Compound & System & Functional & Remark & Result \\
\hline
1T-HfS$_{2}$-monolayer-supported Ir3 cluster & lowest form found, including any reaction with the surface & r2SCAN+rVV10 & this method missed its lab check; it reacts with the surface, and a lower structure may well be missing & E$_{b}$ = [n E$_{adatom}$/slab − E$_{cluster}$/slab − (n − 1) E$_{slab}$]/n 1.26 eV; E/atom above the bulk metal 1.46 eV; cluster binding energy per atom with respect to atoms in vacuum (> 0 if bound) 6.12 eV \\
Ta_6 supported on CH$_{3}$-passivated Si(111), every top-layer Si atom capped by a single CH$_{3}$ & lowest form found, unreacted with the surface & PBEsol & the same calculation in r2SCAN+rVV10 missed its lab check; may include a change of the surface itself; rests on an intact structure that is metastable against reacting with the surface & E$_{b}$ = [n E$_{adatom}$/slab − E$_{cluster}$/slab − (n − 1) E$_{slab}$]/n 5.36 eV; binding energy of one atom to the rest of the adsorbed cluster, relative to an isolated adatom (positive if bound) 6.53 eV \\
a 3-atom Sn cluster on TiN(111), with a full layer of NH in the places of the next N & lowest form found, unreacted with the surface & PBEsol & the same calculation in r2SCAN+rVV10 missed its lab check; an idealized termination & E$_{b}$ = [n E$_{adatom}$/slab − E$_{cluster}$/slab − (n − 1) E$_{slab}$]/n -0.52 eV; binding energy of one atom to the rest of the adsorbed cluster, relative to an isolated adatom (positive if bound) -1.01 eV \\
a 6-atom Sn cluster on bare MgO(100) & lowest form found, unreacted with the surface & r2SCAN+rVV10 & this method missed its lab check & E$_{b}$ = [n E$_{adatom}$/slab − E$_{cluster}$/slab − (n − 1) E$_{slab}$]/n 1.36 eV; binding energy of one atom to the rest of the adsorbed cluster, relative to an isolated adatom (positive if bound) 1.90 eV; cluster binding energy per atom with respect to atoms in vacuum (> 0 if bound) 2.88 eV; energy required to break up into separate 4- and 2-atom clusters on the surface 1.57 eV; energy required to break up into separate 3- and 3-atom clusters on the surface 2.50 eV \\
2-atom In nucleus on a W(110) substrate & lowest form found, unreacted with the surface & r2SCAN+rVV10 & this method missed its lab check & E$_{b}$ = [n E$_{adatom}$/slab − E$_{cluster}$/slab − (n − 1) E$_{slab}$]/n 0.10 eV; binding energy of one atom to the rest of the adsorbed cluster, relative to an isolated adatom (positive if bound) 0.21 eV; cluster binding energy per atom with respect to atoms in vacuum (> 0 if bound) 3.45 eV \\
a 6-atom Mo cluster on monolayer 1T-PtSe2 & lowest form found, unreacted with the surface & rev-vdW-DF2 & the same calculation in r2SCAN+rVV10 missed its lab check; a larger cell may hold a lower, longer shape; rests on an intact structure that is metastable against reacting with the surface & E$_{b}$ = [n E$_{adatom}$/slab − E$_{cluster}$/slab − (n − 1) E$_{slab}$]/n 2.13 eV; binding energy of one atom to the rest of the adsorbed cluster, relative to an isolated adatom (positive if bound) 3.48 eV; E/atom above the bulk metal 2.31 eV; cluster binding energy per atom with respect to atoms in vacuum (> 0 if bound) 4.45 eV; energy required to break up into separate 4- and 2-atom clusters on the surface 4.49 eV; energy required to break up into separate 3- and 3-atom clusters on the surface 3.93 eV \\
4-atom Al cluster on α-cristobalite SiO$_{2}$(101) at 4.9 F nm⁻² & lowest form found, unreacted with the surface & r2SCAN+rVV10 & this method missed its lab check; rests on an intact structure that is metastable against reacting with the surface & E$_{b}$ = [n E$_{adatom}$/slab − E$_{cluster}$/slab − (n − 1) E$_{slab}$]/n 1.48 eV; binding energy of one atom to the rest of the adsorbed cluster, relative to an isolated adatom (positive if bound) 2.09 eV; E/atom above the bulk metal 2.02 eV; cluster binding energy per atom with respect to atoms in vacuum (> 0 if bound) 1.72 eV; energy required to break up into separate 2- and 2-atom clusters on the surface 3.00 eV \\
cluster of 3 Pt atoms on the clean β-Si$_{3}$N$_{4}$(0001) surface & lowest form found, unreacted with the surface & r2SCAN+rVV10 & this method missed its lab check; a much lower form may have been missed; the surface is metastable, as it has a lower form & E$_{b}$ = [n E$_{adatom}$/slab − E$_{cluster}$/slab − (n − 1) E$_{slab}$]/n 0.29 eV; binding energy of one atom to the rest of the adsorbed cluster, relative to an isolated adatom (positive if bound) 0.41 eV; E/atom above the bulk metal 0.23 eV; cluster binding energy per atom with respect to atoms in vacuum (> 0 if bound) 5.88 eV \\